DFT results

When Sr2Rh4Sn3 (Cmce) is calculated with r2SCAN meta-GGA, the plasma frequency is 2.53 eV, the rms Fermi velocity is 3.47 ×10⁵ m/s, the resistivity times mean free path is 28.3 ×10⁻¹⁶ Ω m², the lowest plasma frequency is 2.41 eV, the highest plasma frequency is 2.61 eV and the resistivity times mean free path along best axis is 27.1 ×10⁻¹⁶ Ω m².
When Ca5Sb3Br (P63/mcm) is calculated with r²SCAN+rVV10, the formation energy is -1.45 eV per atom.
When Na2LiPSe4 (I-4) is calculated with r²SCAN+rVV10 shifted to the HSE06 gap, the refractive index at long wavelengths is 2.23, the electronic permittivity is 4.96, the refractive index at 589 nm is 2.35, the birefringence at long wavelengths is 0.071, the birefringence at 589 nm is 0.089 and the onset of direct absorption at 1 per μm is 2.87 eV.
When TbNiC2 (Amm2) is calculated with r2SCAN meta-GGA, the colour CIELAB (L*) is 69, the colour CIELAB (a*) is 4, the colour CIELAB (b*) is 7 and the colour CIELAB (C*) is 8.
When Y6As3PSe2 (C2/m) is calculated with r2SCAN meta-GGA, the permittivity at 633 nm (ε1) is 7.2 and the permittivity at 633 nm (ε2) is 3.3.
We ran r2SCAN meta-GGA on IrGaGe2 (Cmcm) and found that its states at Fermi level with spin-orbit coupling is 0.19 per eV per atom.
When SrCuS$_{2}$ (P4/nmm, tetragonal) is calculated with r2SCAN meta-GGA, the mean Bader charge (Sr) is 1.57 e, the mean Bader charge (Cu) is 0.58 e and the mean Bader charge (S) is -1.07 e.
When CsRbCl2F2 (I4mm) is calculated with r2SCAN meta-GGA, the formation energy is -2.00 eV per atom.
When CoBaTe2O8 (C2/m, No. 12) is calculated with r²SCAN+U, the largest spin moment within a sphere is 2.58 μB.
When FrSb$_{2}$Te$_{4}$ (P$\bar{1}$, triclinic) is calculated with r²SCAN+rVV10, the field gradient Vzz (Fr) is -10.2 ×10²¹ V/m² and the field gradient's asymmetry (Fr) is 0.61.
We ran r2SCAN meta-GGA on LaZr$_{2}$Ir$_{2}$ (I4/mmm, tetragonal) and found that its shear modulus is 32.1 GPa, its Young's modulus is 89.1 GPa, its Poisson ratio is 0.39, its density is 10.3 g/cm³, its hydrostatic bulk modulus is 132 GPa and its universal anisotropy index is 0.71.
We ran r2SCAN meta-GGA on TaPd2Au (Pmmm) and found that its resistivity times mean free path along worst axis is 11.7 ×10⁻¹⁶ Ω m².